r2SCAN run on ScAg2Zn (I-4m2) finished: average partial charge on scandium by Bader partitioning = 1.55 e, average partial charge on silver by Bader partitioning = -0.62 e, average partial charge on zinc by Bader partitioning = -0.30 e
r2SCAN run on Cs3AgCa2F9 (C2/m) finished: hole effective mass along b = 22 m_e, effective mass of holes at an angle of 19° to [10−1] = 43 m_e
r2SCAN run on Ca4In2N (I41/amd) finished: indium electric field gradient (V_zz) = -5.16 ×10²¹ V/m², asymmetry parameter of the electric field gradient at In = 0.21, absolute value of the nuclear quadrupole coupling constant of indium = 96.4 MHz, highest nuclear quadrupole resonance frequency of indium = 16.0 MHz, nitrogen electric field gradient (V_zz) = -0.90 ×10²¹ V/m², asymmetry parameter of the electric field gradient at N = 0.00
r2SCAN run on Mg3Au2In (Pmc21) finished: electronic density of states N(E_F) with SO coupling = 0.27 per eV per atom